Computed values

When trigonal Al3PSb2 (P3m1) is calculated with GGA-PBEsol, the lowest optical phonon at the zone centre (negative if imaginary) is 44.84 cm⁻¹, the mean lattice thermal conductivity at 300 K is 21.89 W/(m K), the lattice thermal conductivity across the c axis at 300 K is 23.09 W/(m K), the lattice thermal conductivity along the c axis at 300 K is 19.50 W/(m K) and the mean lattice thermal conductivity at 300 K with a single isotope of each element is 22.16 W/(m K).
When HfRhPtAu (Pmmm) is calculated with HSE, the lowest optical phonon at the zone centre (negative if imaginary) is 97.22 cm⁻¹.